Calculated properties

With RPBE ΔSCF on r2SCAN+rVV10 geometries, we obtain for a surface W atom (bonded to 10 W, and to S of the adsorbate; level with the adsorbate-free surface's top heavy atom; one of 2 alike) beside intact adsorbed BuSH on pristine tungsten (110) substrate (adsorbed at a surface density of 0.88 × 10¹⁴ per cm²) (remark: its lab check passed, but had no case like this; at best metastable, as a reacted form is lower) a core-level W 4f7/2 binding energy (from the Fermi level, calibrated to one measured line) of 31.17 eV and a core-level W 4f7/2 binding-energy shift (relative to the substrate's own line) of -0.22 eV.